Task: estimate the PBEsol result for Br on the O site (BrO) (6-fold site) in BaZrO3 [I4/mcm] (1 out of 24).
Answer: substitutional energy 5.5 eV

Q: What does r2SCAN give for a (001) slab of Zr3Sn (with a thickness of about 10 Å)?
A: The calculated band gap is 0.0 eV.

Task: estimate the PBEsol result for the (110) face of Ti5Pt4Pd [P4/mmm] (film thickness 3.9 Å).
Answer: N(E) within ~0.2 eV of EF 1.733 states/eV per atom

Task: estimate the HISS result for ZrNi4Cu [F-43m].
Answer: N(E) within ~0.4 eV of EF 0.369 states/eV per atom

Q: What does PBEsol give for the neutral Cd vacancy (VCd) in CdHgZn2S4 [P-42m] (32 atoms per supercell) (remark: doubtful: the moment doesn't fit the electron count, so bands are partly filled on this k-mesh)?
A: The net spin magnetization integrated over the cell is 0.887 μB and the maximum local spin moment is 0.081 μB.

Task: estimate the PBEsol+DMFT result for CrSeBr [Pmmn].
Answer: calculated band gap 0.7 eV

Task: estimate the PBEsol result for Ti2NbFe [Cmmm].
Answer: N(E) within ~0.4 eV of EF 0.877 states/eV per atom, modulus of rigidity (Hill average) 51.50 GPa, E_VRH 140.3 GPa, ν (Hill average) 0.362, longitudinal wave speed cL in a polycrystal 5.875 km s⁻¹ and polycrystalline shear wave velocity 2.732 km s⁻¹

Q: What does DD-r²SCANH give for the neutral Mg vacancy (VMg) (next to 4 S) in Mg3Cd3S5Te [Cm] (36 atoms per supercell) (remark: doubtful)?
A: The net spin magnetization integrated over the cell is 2 μB.

Task: estimate the r2SCAN result for neutral N at an interstitial site (N_i) in Th7Te12 [P-6] (38 atoms per supercell).
Answer: N(E) within ~0.4 eV of EF 0.274 states/eV per atom

Q: What does HISS give for the (100) face of Mg3Ru [I4/mmm] (film thickness 10.2 Å) (remark: doubtful: the cell's symmetry or starting geometry may have kept it from a lower structure)?
A: The work function φ is 3.6 eV.

Q: What does LDA+SOC give for the (110) surface of Y2TeSe [P4mm] (5.8 Å film)?
A: The N(E) within ~0.2 eV of EF is 0.490 states/eV per atom.

Task: estimate the SevenNet-l3i5 (machine-learned potential) result for MnIr5 [Cmmm].
Answer: modulus of rigidity (Hill average) 123.7 GPa, E_VRH 325.7 GPa, ν (Hill average) 0.317, longitudinal wave speed cL in a polycrystal 4.813 km s⁻¹, polycrystalline shear wave velocity 2.494 km s⁻¹ and θD from elastic constants 343.7 K